Q: What does MACE-MPA-0 (machine-learned potential) give for a neutral C vacancy (site 2 of 2) in Hf7C3 (space group R-3m) (30-atom cell, Hf-rich)?
A: The energy of formation is 0.25 eV.

Task: estimate the HSE06 hybrid DFT result for SnPb4S4Se (space group C2/m).
Answer: theoretical largest energy gap near the Fermi level 0.577 eV and theoretical highest occupied to lowest unoccupied eigenvalue gap 0.577 eV

Q: What does r2SCAN meta-GGA give for a (001) film of PtCa2As2 (around 10 Å in thickness, indices relative to the ordered structure's axes, outermost As exchanged for Sb)?
A: The vacuum work function is 4.78 eV.

Task: estimate the r2SCAN meta-GGA result for a (111) film of Ti3Ga (about 9 Å thick, with Au for the outermost Ga).
Answer: magnetic moment per atom 0.33 μ_B/atom